gaseous C12H36ClN2SbSi4 (SMILES C[Si](C)(C)[N]([Sb]([Cl])[N]([Si](C)(C)C)[Si](C)(C)C)[Si](C)(C)C), from the crystalline phase in P21/c with Z_prim = 4 by rev-vdW-DF2 => dipole moment 2.36 D, average length of the Sb–Cl bonds 2.441 Å, average length of the Sb–N bonds 2.074 Å, average length of the Si–N bonds 1.771 Å, average length of the Si–C bonds 1.883 Å
ScSi (Cmcm), O_i-V_Sc, in a hole beside the vacant site by RPBE + defect scattering theory (remark: not checked against measurements; another form may be the real one) => isotropic average of the dilute-limit defect resistivity per at.% 67.2 μΩ cm per at.%